Sc2GeS (space group No. 141)
functional: r2SCAN+rVV10
formation energy: -1.57 eV per atom

Rh2Sn (space group No. 62)
functional: DFT (r2SCAN)
formation energy: -0.37 eV per atom